First-principles data

| Compound | Symmetry | Functional | Formation energy [eV/atom] | lab value |
|---|---|---|---|---|
| Ca2Mg(BO3)2 | C2/m, monoclinic | r2SCAN | -3.1 | - |
| CaPO3F·2H2O | P-1, triclinic | HSE06+D3 | -2.1 | - |
| SrLu2Te4 | Pnma | r2SCAN | -1.7 | - |
| LuBi3O6 | R-3, rhombohedral | r2SCAN | -1.9 | - |
| CaCuAs | P63/mmc | r2SCAN+rVV10 | -0.9 | - |
| RbZnSn3 | Cmcm, orthorhombic | r2SCAN | -0.1 | - |
| Cs3OBr | P63/mmc, hexagonal | r2SCAN | -1.5 | - |
| MgHgZn2Se4 | I-42m, tetragonal | r2SCAN | -0.8 | - |
| MgHgZn2S4 | I-42m, tetragonal | r2SCAN | -0.9 | - |
| Hf2CoAl3 | P63/mmc | r2SCAN | -0.5 | - |
| ilmenite-type LiAsO3 | R-3, rhombohedral | r2SCAN+rVV10 | -1.8 | - |
| MgB2O4 | Pbcn, orthorhombic | r2SCAN | -2.7 | - |
| elpasolite Rb2KScF6 | - | r2SCAN | -3.6 | - |
| ScNi4As2 | P42/mnm | r2SCAN | -0.6 | - |
| zinc-blende CoN | - | r2SCAN | 0.2 | - |
| Sr4Zn | Cmcm | r2SCAN | -0.1 | - |
| MgPd8 | I4/mmm, tetragonal | r2SCAN | -0.2 | - |
| Hg2SnSe4 | I-4, tetragonal | r2SCAN+rVV10 | -0.3 | - |
| Li2RhGe | F-43m, cubic | r2SCAN | -0.5 | - |
| MnPO4 | Pnma, orthorhombic | r2SCAN+U | -2.3 | - |
| orthorhombic LaRhO3 | - | r2SCAN | -2.4 | - |
| Ca5Te4S | Immm, orthorhombic | r2SCAN | -2.0 | - |
| PbSnS2 | Pmc21, orthorhombic | r2SCAN+rVV10 | -0.6 | - |
| MgTe | Fm-3m, cubic | r2SCAN+rVV10 | -1.0 | MgTe (phase not stated): formation enthalpy = -209.3 kJ/mol (298.15 K) |
| Ag6CdF12 | R-3, rhombohedral | r2SCAN | -1.5 | - |
| Mg2Zn3Sn6 | Cmcm, orthorhombic | r2SCAN | 0.1 | - |
| ScNi3Ge2 | P63/mmc, hexagonal | r2SCAN | -0.5 | - |
| BiInS3 | P21/m | r2SCAN+rVV10 | -0.6 | - |
| As2S5 | Fdd2 | r2SCAN | -0.1 | As2S5 (amorphous): formation enthalpy = -146 kJ/mol (298.15 K) |
| YTe2 | Immm, orthorhombic | r2SCAN+rVV10 | -1.4 | - |
| Cr3PdN | P-4m2 | r2SCAN | -0.4 | - |
| Ni2Mo3O8 | P63mc, hexagonal | HSE06 | -1.8 | - |